Calculated properties

Task: estimate the r²SCAN+rVV10//rev-vdW-DF2 result for the loss of one H atom from adsorbed SiH2I2 to the Co/Si-terminated CoSi2(110) surface, leaving SiHI2* and H* (remark: not checked against measurements).
Answer: energy of reaction with all species adsorbed separately -1.12 eV

Q: What does rev-vdW-DF2//r²SCAN+rVV10 give for the reaction Ru(dmbd)(CO)3 → Ru(CO)3* + dmbd* (Ru(dmbd)(CO)3 = tricarbonyl(2,3-dimethylbutadiene)ruthenium) at a full inhibitor layer of 3-hexyne (bound by hexyne → C6H9* + ½ H2; 2.7 per nm²), less one molecule per cell, on clean copper (111) surface (simulation cell cross-section 1.48 nm²) (remark: not checked against measurements; the inhibitors move aside, over an unknown barrier)?
A: The E(adsorbed products) − E(separated reactants) is -0.64 eV.

Task: estimate the HSE06-D3(BJ)//r²SCAN+rVV10 with a ωB97M-V cluster correction result for the etch step (*Si)(*SiF)SiF2 + H(g) → (*Si)SiHF2 + *SiF• (H• breaking the Si-Si chain bond; once the site has reacted with 1 F2) on F-terminated Si(110) (one F per surface Si atom) (supercell cross-section 1.25 nm²) (remark: not checked against measurements).
Answer: ΔE_rxn from isolated reactants to product -1.28 eV

Q: What does PBE0-D3(BJ) on r²SCAN+rVV10 geometries give for the reaction Ta-O + H2 → Ta-H + H-O of one molecule with one Ta-O bond in Ta2O5 glass (lowest identified by screening such bonds) (remark: the same calculation in r2SCAN+rVV10 missed its lab check on reaction energies; a learned potential made the glass; the search is unsure in glasses with a metal; reducing the cations instead may be far more favourable; the attacked bond doesn't fully break)?
A: The ΔE_r with respect to the isolated gas molecule and the empty glass host (exothermic if < 0) is 0.10 eV.

Task: estimate the rev-vdW-DF2//r²SCAN+rVV10 result for the reaction O-H* + Ru(EtCp)2 → O-Ru(EtCp)* + EtCpH (Ru(EtCp)2 = bis(ethylcyclopentadienyl)ruthenium) at a full inhibitor layer of pivalic acid (bound by tBuCOOH + OH* → C5H9O2* + H2O; 2.8 per nm²), less one molecule per cell, on amorphous SiO2 with 4.1 OH per 100 Å² of surface (simulation cell cross-section 1.45 nm²) (remark: not checked against measurements; one patch of a glass that a learned potential made; the slab has a lower form).
Answer: E(adsorbed products) − E(separated reactants) 0.61 eV

Task: estimate the RPBE//r²SCAN+rVV10 result for the ligand transfer F* + SiBr4 → Br* + SiFBr3, which hands Br to the added Al atom (originally bonded to 5 F) on α-AlF3(01-12) with one added AlF3 unit (1.92 nm² cell) (remark: not checked against measurements; the product has a lower form).
Answer: energy of reaction between the separated reactants and the separated products -0.13 eV and E_des(product) -0.63 eV

Q: What does rev-vdW-DF2 give for the decomposition step of surface-bound cyclic CH(CH2CH3)CH2CH2CH2CH2 to cyclic C(CH2CH3)CH2CH2CH2CH2 plus adsorbed H on Ru(10-11) (remark: not checked against measurements)?
A: The energy of reaction with all species adsorbed separately is -0.14 eV.

Q: What does HSE06-D3(BJ)//r²SCAN+rVV10 give for the reaction PhSH → SPh* + H* (by S-H scission; PhSH = benzenethiol) on amorphous Al2O3 with 7.2 OH per 100 Å² of surface (simulation cell cross-section 1.11 nm²) (remark: not checked against measurements; one patch of a glass that a learned potential made; the slab has a lower form)?
A: The E(adsorbed products) − E(separated reactants) is -1.06 eV.